DFT results

FeMn [Pm-3m] by MACE-MPA-0 (machine-learned potential) -> energy relative to the Pmma phase 75.02 meV atom⁻¹
cubic GeSe (germanium(II) selenide) [F4̄3m, #216] by HSE06 (remark: doubtful: it includes the strain energy of another functional's geometry) -> energy relative to the Pmma phase 346.9 meV atom⁻¹
rhombohedral TiPt [R3̄m, #166] by LDA (remark: doubtful: it includes the strain energy of another functional's geometry) -> energy relative to the Pmma phase 379.8 meV atom⁻¹
tetragonal Ti₂AuAg [I4/mmm, #139] by SCAN+rVV10 (remark: doubtful: it includes the strain energy of another functional's geometry) -> energy relative to the Pmma phase 89.84 meV atom⁻¹
tetragonal NiIn₅ [P4/mmm, #123] by SCAN (remark: doubtful: it includes the strain energy of another functional's geometry) -> energy relative to the Pmma phase 84.61 meV atom⁻¹